Simulation summary

| formula | symmetry | system | theory | remark | result |
|---|---|---|---|---|---|
| gaseous InH3(OMe2) | - | name: (dimethyl ether)trihydridoindium | binary-encounter-Bethe (BEB) theory on Hartree-Fock orbitals with an ωB97M-V threshold | not checked against measurements | total electron-impact ionization cross section at 70 eV 12.3 Å²; total electron-impact ionization cross section at 100 eV 12.1 Å²; total electron-impact ionization cross section at 200 eV 9.86 Å²; total electron-impact ionization cross section at 500 eV 5.98 Å²; total electron-impact ionization cross section at 1000 eV 3.69 Å² |
| layer of adsorbed SiF on Si/Ti-terminated C54-phase TiSi2(131) (lattice parameters a < b < c) | - | 1.11 nm² cell | optB88-vdW//rev-vdW-DF2 | not checked against measurements; at best metastable in rev-vdW-DF2 | mean formation energy per adsorbate (0.9 per nm², against HF(g), SiH4(g) and H2(g)) -1.90 eV |
| NbAl3 | I4/mmm | O migration by the interstitial mechanism | r2SCAN | not checked against measurements | migration barrier for diffusion within the (001) plane (without zero-point energy) 0.55 eV; migration barrier for diffusion within the (001) plane (with zero-point energy) 0.56 eV |
| OH-terminated α-cristobalite SiO2(101) bearing 4.9 single Si–OH groups per square nanometer | - | C atom (in C10H12HfLaO3; bonded to H, 2 C and La; one of 10 alike) of the adsorbed product of the step Hf-O-H* + LaCp3 → Hf-O-La(C5H5)2* + CpH (earlier: HfCl4 binds at O-H and loses Cl as HCl, then H2O replaces the grafted group's Cl with OH, releasing HCl (three times)), coverage 0.61 per nm² | r2SCAN on r2SCAN+rVV10 geometries | the product may have lower forms; less sure, as electrons probably drifted into a level that the hole pulls down | Bader charge of C (with the core hole, counting its charge) -1.28 e; adsorbate's gain of Bader electrons with the core hole (which overstates the charge transfer) 0.07 |
| pristine Cu(111) | - | inhibitor layer of benzotriazole (bound by benzotriazole → C6H4N3* + ½ H2), 1.48 nm² cell, 0.7 molecules per nm² | r2SCAN+rVV10 | - | fraction of the surface covered by the molecules' van der Waals spheres 0.16; diameter of the widest opening 9.7 Å; mean height of the molecules' top atoms above the surface 6.7 Å |
| the reaction Mo((CH3)3CN)2Cl* → Mo((CH3)3CN)Cl* + (CH3)3CN* on Mo(110) | - | - | rev-vdW-DF2 | this method puts whole depositions too far uphill | reaction energy (each species adsorbed separately) -1.08 eV |
| amorphous InGaZnO_x (In/Ga/Zn molar ratio 2/3/1) | - | In atom (bonded to 6 O at 2.07 to 2.53 Å), defect-free, quenched sample 1 | r2SCAN with semicore states | such values missed their lab check, which had only other elements; a learned potential made the glass | quadrupole coupling C_Q of ¹¹⁵In -197 MHz |
| m-HfO2 | - | interstitial Mo atom, net spin 0 μB at charge +6 and 1 μB at charge +5 | r2SCAN | an unsure charge correction; one charge would lose its carrier to a band; the host also self-traps holes; such barriers missed their lab check, and real ones can be far lower | classical capture barrier from the configuration-coordinate curves (hole capture at charge +5) 0.30 eV; Marcus capture barrier (hole capture at charge +5) 0.30 eV |